Simulation summary

r²SCAN+rVV10 run on an antiparallel bilayer of SnS2 sliding from AbC AcB to AbC BaC stacking, at +4% biaxial strain, sites lettered from the bottom, anions in capitals (remark: this method missed its lab check) finished: width of a shear domain wall (Frenkel-Kontorova model) = 3.12 nm
DD-r²SCAN run on ZB InP, phosphorus monovacancy, spin-polarized, total moment 1 μB at charge state +2 and 0 μB at charge state +1 (remark: one charge is never the lowest (negative U); such values missed their lab check) finished: vertical emission energy if radiative (electron capture at charge +2) = 0.73 eV, vertical photoionization energy (hole release from charge +2) = 0.75 eV
LAK on r²SCAN geometries run on low-density amorphous InGaZnO₄ (4.75 g/cm³), O atom (bonded to 2 Ga and 1 Zn at 1.83 to 2.15 Å), undefected host, quenched structure no. 8 (remark: such values missed their lab check; a learned potential made the glass; the sign means little, as η is near 1) finished: quadrupole coupling C_Q of ¹⁷O = -3.25 MHz
r²SCAN ΔSCF on r²SCAN+rVV10 geometries run on α-cristobalite SiO2(101) with 4.9 single silanols per nm², O atom (in C7H19HfN2O; bonded to C and Hf; accepting an H bond from O) of the adsorbed product of the step O-Hf(NEtMe)3* + MeOH → O-Hf(NEtMe)2(OMe)* + HNEtMe (earlier: Hf(NEtMe)4 binds at O-H and loses NEtMe as HNEtMe), coverage 0.61 per nm² (remark: not checked against measurements; the product may have lower forms) finished: core-level O 1s binding-energy shift (relative to O bonded to H and C in gaseous MeOH) = -2.31 eV, initial-state part of the O 1s shift (relative to O bonded to H and C in gaseous MeOH) = 0.04 eV, final-state (screening) part of the O 1s shift (relative to O bonded to H and C in gaseous MeOH) = -2.35 eV
RPBE run on 5-atom Ir cluster on the Pt(111) surface, lowest total energy among the structures sampled, no cluster-surface reaction (remark: the same calculation in r2SCAN+rVV10 missed its lab check) finished: binding energy per atom against isolated adatoms (positive if bound) = 0.88 eV, energy to detach one atom as an isolated adatom = 1.31 eV, energy per atom relative to the bulk metal = 1.34 eV, binding energy per atom against free atoms (positive if bound) = 5.19 eV, energy to split into adsorbed clusters of 3 and 2 atoms = 1.50 eV
DFT-r2SCAN run on Hf-substituted wurtzite Al₀.₇₅Sc₀.₂₅N (cation-site fraction 12.5%) with compensating cation vacancies (cation-site fraction 4.17%), unstressed, disorder represented by a single Al₂₈Sc₁₂Hf₆N₄₈ quasirandom cell finished: static permittivity perpendicular to c (at fixed strain) = 9.95, static permittivity along c (at fixed strain) = 17.25
transition-state theory on RPBE//r²SCAN+rVV10 run on fully strained Si₀.₇₅Ge₀.₂₅(001)-(2×1) on the Si lattice, Cl-covered, in-plane strain −1.0%, reaction H(g) + Cl* → HCl(g) (abstraction by a radical) at a surface Si atom, cell cross-section 2.36 nm² parallel to the surface (remark: r2SCAN+rVV10 missed its lab check on barriers; one random arrangement of the alloy) finished: log10 of the rate of crossing the barrier in s⁻¹ (from the gas at 1 Torr, per free site, 400 °C) = 4.0, log10 of the rate of crossing the barrier in s⁻¹ (from the gas at 1 Torr, per free site, 600 °C) = 4.5, log10 of the rate of crossing the barrier in s⁻¹ (from the gas at 1 Torr, per free site, 800 °C) = 4.8, log10 of the rate of crossing the barrier in s⁻¹ (from the gas at 1 Torr, per free site, 1000 °C) = 5.0
HSE06 ΔSCF on r²SCAN+rVV10 geometries run on amorphous Al₂O₃ with 7.2 F atoms/nm², surface Al atom (bonded to F and 4 O, and to N of the adsorbate; 1.7 Å below the adsorbate-free surface's top heavy atom) beside intact adsorbed HNMe2, surface coverage 0.90 nm⁻² (remark: its lab check passed, but had no case like this; one small patch, and a learned potential made the glass; the surface is metastable, as it has a lower form) finished: core-level Al 2p3/2 binding-energy shift (relative to the substrate's own line) = 0.38 eV